DFT results

A two-dimensional (2D) nanosheet of VTiO4 (ε_yy = +1.5%, other strain components zero, y in-plane and ⊥ shortest lattice vector) was studied in WC, where its total magnetic moment per atom equals 0.17 μB per atom.